First-principles data

Task: estimate the PET-OMat-S (machine-learned potential) result for rhombohedral yttrium gallium aluminum nitride (Y2Ga2AlN5) (R3m).
Answer: stiffness matrix element C44 20.26 GPa, VRH Poisson's ratio 0.344, aggregate compressional wave velocity VP 6.197 km/s, polycrystalline shear wave velocity 3.018 km/s and Debye temperature derived from elastic moduli 417.4 K